Calculated properties

Q: What does r2SCAN give for the (20-1) surface of Fe2VSe4 in C2/m (ending in Se over Se and Fe)?
A: The surface energy is 0.06 J/m2.

Task: estimate the r2SCAN with HSE06 band edges result for the point defect Li_{Zr} in O2 Zr1 in Pca21 (remark: further charges may be stable).
Answer: transition level above valence band (+1/0) 0.95 eV, transition level below conduction band (+1/0) 4.54 eV, transition level above valence band (0/-1) 1.12 eV, transition level below conduction band (0/-1) 4.37 eV, transition level above valence band (-1/-3) 1.61 eV and transition level below conduction band (-1/-3) 3.89 eV

Task: estimate the r2SCAN with HSE06 band edges result for the point defect Vac_{Mg} in dolomite CaMg(CO3)2 (in the growth that favours it most) (remark: further charges may be stable).
Answer: formation energy with Fermi level at valence band top (charge -1) 5.01 eV and formation energy with Fermi level at valence band top (charge -2) 7.64 eV

Task: estimate the r2SCAN with HSE06 band edges result for interstitial As in Al5As3S3 in Pmm2.
Answer: transition level above valence band (+2/+1) 0.23 eV, transition level below conduction band (+2/+1) 2.07 eV, transition level above valence band (+1/0) 1.36 eV, transition level below conduction band (+1/0) 0.95 eV, transition level above valence band (0/-1) 1.40 eV and transition level below conduction band (0/-1) 0.90 eV

Q: What does HSE06 give for the (201) surface of As2 Fe2 H2 O10 Pb1 in C2/m (top layer O, then 2 O, from the bulk band edges)?
A: The ionization energy is 8.13 eV.

Q: What does r2SCAN give for a small hole polaron in As3 Mg2 P1 Si2 in C2 (remark: no self-trapped carrier was found)?
A: The trapping energy is 0.00 eV.

Task: estimate the r2SCAN result for the (001) surface of Nd1 Rh1 Si3 in I4mm (top layer Nd, then Si).
Answer: work function 2.72 eV

Q: What does r2SCAN+rVV10 give for SrCaCu2 in R3m?
A: The layer strain when freed is 0.4 %, the layer spacing in the crystal is 7.41 Å and the shortest contact between layers is 4.30 Å.

Q: What does r2SCAN+rVV10 with HSE06 band edges give for the point defect Se_{Br} in Br1 N1 Zr1 in R-3m (remark: further charges may be stable)?
A: The zero phonon line (electron capture at charge 0) is 1.68 eV, the relaxation energy (electron capture at charge 0) is 0.59 eV, the mean phonon energy (electron capture at charge 0) is 39 meV, the lower bound on the Huang Rhys factor (electron capture at charge 0) is 15.0, the classical barrier to nonradiative capture (electron capture at charge 0) is 0.50 eV and the emission peak if radiative (electron capture at charge 0) is 1.09 eV.

Task: estimate the r2SCAN+rVV10 result for Nb7 Te12 in C2/m.
Answer: layer net moment 0.33 μB per formula unit, layer thickness between outermost nuclei 10.65 Å, layer strain when freed 0.0 %, layer spacing in the crystal 13.99 Å and shortest contact between layers 3.96 Å

Task: estimate the r2SCAN result for the neutral point defect Vac_{N} in C1 Ca1 N2 in R-3m (N-rich).
Answer: unrelaxed formation energy 4.23 eV and change of net moment 1 μB

Q: What does r2SCAN+rVV10 give for a self-trapped electron in K2Mg2AsP in P4mm (remark: no self-trapped carrier was found)?
A: The trapping energy is 0.00 eV.

Task: estimate the r2SCAN with HSE06 band edges result for the point defect S_{F} in Ba1 F5 Ga1 in P212121 (site 4a at 0.02 0.86 0.0, in the growth that favours it most) (remark: further charges may be stable).
Answer: formation energy with Fermi level at valence band top (charge +3) -6.33 eV, formation energy with Fermi level at valence band top (charge +2) -3.45 eV, formation energy with Fermi level at valence band top (charge +1) -1.04 eV, formation energy with Fermi level at valence band top (charge 0) 2.43 eV and formation energy with Fermi level at valence band top (charge -1) 6.72 eV

Task: estimate the r2SCAN result for the neutral point defect Vac_{W} in N4 Ti3 W1 in Pm-3m (W-rich) (remark: Another defect let the crystal relax to a form that is 10 meV per atom lower, so the crystal may be unstable, though in a metal so small a gain may come from the sampling of k-points).
Answer: defect formation energy -2.24 eV

Task: estimate the r2SCAN result for the (001) surface of Co4 Mn3 Si1 in I4/mmm (top layer 2 Mn, then 2 Co and, on the other side, top layer 2 Co, then MnSi).
Answer: mean surface energy 2.40 J/m² and mean tensile surface stress averaged over directions 2.7 N/m

Q: What does r2SCAN give for the (001) surface of Ti3Ni4Sb4 in I-42m (ending in TiSb2 over 2 Ni, from the bulk band edges)?
A: The electron affinity is 4.18 eV.

Task: estimate the r2SCAN with HSE06 band edges result for the point defect O_{i} in O10 Si3 Sr1 Y2 in P-1 (in the growth that favours it most) (remark: further charges may be stable).
Answer: formation energy with Fermi level at valence band top (charge +1) 1.64 eV, formation energy with Fermi level at valence band top (charge 0) 2.92 eV, formation energy with Fermi level at valence band top (charge -1) 5.71 eV and formation energy with Fermi level at valence band top (charge -2) 8.54 eV

Task: estimate the r2SCAN result for the (10-10) surface of Ba3Rh(CN)3 in P63/m (ending in N over Ba, from the bulk band edges).
Answer: electron affinity 1.29 eV

Task: estimate the r2SCAN+rVV10 with HSE06 band edges result for interstitial Te in rock-salt PbTe in Fm-3m (in the growth that favours it most) (remark: further charges may be stable).
Answer: formation energy with Fermi level in mid gap 2.23 eV

Q: What does r2SCAN with HSE06 band edges give for Ca on Na's site in Na2PdO2 in Immm (remark: further charges may be stable)?
A: The zero phonon line (hole capture at charge 0) is 1.93 eV, the relaxation energy (hole capture at charge 0) is 0.85 eV, the mean phonon energy (hole capture at charge 0) is 54 meV, the lower bound on the Huang Rhys factor (hole capture at charge 0) is 15.7, the classical barrier to nonradiative capture (hole capture at charge 0) is 0.34 eV and the emission peak if radiative (hole capture at charge 0) is 1.08 eV.

Task: estimate the HSE06 result for the point defect C_{Sb} in Ga1 Sb1.
Answer: transition level above valence band (0/-1) 0.02 eV and transition level below conduction band (0/-1) 0.86 eV

Task: estimate the r2SCAN with HSE06 band edges result for the point defect N_{O} in Lu2 O11 Ti4 in C2/c (site 4e at 0 0.68 0.25) (remark: further charges may be stable).
Answer: unpaired electrons (charge +3) 2, unpaired electrons (charge +2) 1 and unpaired electrons (charge -1) 0.00

Q: What does r2SCAN with HSE06 band edges give for the point defect Ni_{Sb} in Cu1 Ni1 S3 Sb1 in P212121 (remark: further charges may be stable)?
A: The transition level above valence band (0/-1) is 0.68 eV and the transition level below conduction band (0/-1) is 0.74 eV.

Task: estimate the r2SCAN result for the (021) surface of MoP2 in Cmc21 (ending in half a plane of P over P and Mo).
Answer: work function 5.04 eV